DFT results

Crystal & Symmetry & Case & Functional & Remark & Result \\
\hline
gas-phase dissociative ionization e⁻ + Hf(MeCp)(NMe2)3 → Hf(MeCp)(NMe2)2⁺ + NMe2 + 2 e⁻ & - & - & B2GP-PLYP-D3(BJ)//ωB97X-D3(BJ) & not checked against measurements & thermodynamic threshold (T = 0 K) 9.09 eV \\
4H-SiC(0001), with one H on each top Si atom, after adsorbing 2.0 O per nm² & - & 0.98 nm² surface cell & r2SCAN+rVV10 & a rebuilt layer, which a real surface needn't reach; on the hexagonally stacked one of this polytype's two terraces; this method missed its lab check on level shifts & valence band maximum of the slab's upper half relative to vacuum -6.21 eV; vacuum-referenced CBM projected on the upper half of the slab -3.46 eV \\
amorphous gallium-zinc oxide (1:1 Ga:Zn) & - & Zn atom (bonded to 4 O; 3.12 Å from the defect) at an O vacancy holding two H (charge 0; as two H on metals; the missing O was bonded to 2 Ga and 1 Zn; nearest metals Ga at 1.8 Å, Zn at 1.9 Å, Ga at 2.2 Å, Zn at 3.2 Å and Ga at 3.2 Å) & LAK on r2SCAN geometries & such values missed their lab check; a learned potential made the glass; the sign means little, as η is near 1 & ⁶⁷Zn quadrupolar coupling constant C_Q 22.6 MHz \\
W_Ga with an additional H near the a-SiO$_2$/a-InGaZnO$_4$ interface, model 2 & - & 6.8 Å from interface 1 on the amorphous InGaZnO$_4$ side & HSE06 hybrid DFT & one site in one model; includes a wider rearrangement of the stack; an unsure charge correction; not checked against measurements & hydrogen binding energy with respect to interstitial H 5.0 Å into amorphous InGaZnO$_4$ (positive = bound), Fermi level at the valence-band maximum of amorphous InGaZnO$_4$ 0.78 eV; hydrogen binding energy with respect to interstitial H 5.0 Å into amorphous InGaZnO$_4$ (positive = bound), Fermi level at the conduction-band minimum of amorphous InGaZnO$_4$ 0.78 eV \\
amorphous indium-gallium oxide (3:1 In:Ga) & - & In atom (bonded to 6 O; 2.97 Å from the defect) at interstitial H (charge -1; as H on metal; nearest metals In at 1.8 Å, In at 2.0 Å, Ga at 2.8 Å, In at 3.0 Å and Ga at 3.1 Å) & r2SCAN meta-GGA & not checked against measurements; a learned potential made the glass; usually not the lowest form at this charge; without the cell's charged background, about 0.2 eV higher per unit of positive charge; with the core hole its sign may differ & initial-state In 1s core-level binding energy shift relative to the In average in the defect-free film 0.03 eV; In 1s binding energy shift in the initial-state approximation, relative to the same atom without the defect 0.16 eV \\
the reaction SiCl2CH3* → CH3* + SiCl2* on Si-terminated PtSi(011) (axes b < a < c) & - & - & r2SCAN+rVV10//rev-vdW-DF2 & not checked against measurements & reaction energy with each species adsorbed separately -0.24 eV \\
the gas-phase dissociation Ru(MeCp)H → Ru(MeCp) + H & - & - & PBE0-D3(BJ)//ωB97X-D3(BJ) & not checked against measurements & bond dissociation energy (BDE) at 0 K 3.11 eV \\
In$_2$O$_3$ in the amorphous state & - & In atom (bonded to 5 O at 2.02 to 2.23 Å), non-defective cell, melt-quench realization 4 & HSE06 on r2SCAN geometries & such values missed their lab check, which had only other elements; a learned potential made the glass & indium-115 quadrupolar coupling C_Q -250 MHz \\
the reaction SiI2OCH(CH2N(CH3)2)(CH3)* → SiIOCH(CH2N(CH3)2)(CH3)* + I* on Si-terminated NiSi2(111) & - & - & harmonic transition-state theory on r2SCAN+rVV10//rev-vdW-DF2 & the same calculation in rev-vdW-DF2 missed its lab check on barriers & log10 k$_f$(200 °C) in s⁻¹ 5.2; log10 k$_f$(300 °C) in s⁻¹ 6.6; log10 k$_f$(400 °C) in s⁻¹ 7.5; log10 k$_b$ (s⁻¹ per site, unit coverages) at 300 °C 6.6 \\
β-Si3N4 & P63/m & P on Si's site next to interstitial H, net spin 0 μB at charge 0 and 1 μB at charge -1 & HSE06 + one-dimensional multiphonon theory & it has rearranged away from the named sites; one charge is never the lowest (negative U); other routes probably dominate; such values missed their lab check badly, and real capture can be far faster & hole trapping cross-section at 300 K, direct multiphonon mechanism, trap charge -1 before capture 1.3e-24 cm²; hole trapping cross-section at 450 K, direct multiphonon mechanism, trap charge -1 before capture 1e-23 cm²; hole capture coefficient C$_p$ at 300 K by direct multiphonon capture, initial charge state -1 1.6e-17 cm³/s \\
c-BP & - & fluorine at the phosphorus position ($\mathrm{F_{P}}$) & G0W0@r2SCAN + r2SCAN relaxation energies & not converged with the cell's size; not checked against measurements & transition level ε(+/0) measured from the VBM 0.84 eV; acceptor ionization energy (0/-) 1.96 eV \\
the gas-phase dissociative electron attachment e⁻ + MoOF4 → MoF4⁻ + O & - & - & r2SCAN-D4//ωB97X-D3(BJ) & not checked against measurements & thermodynamic threshold (T = 0 K) 4.08 eV \\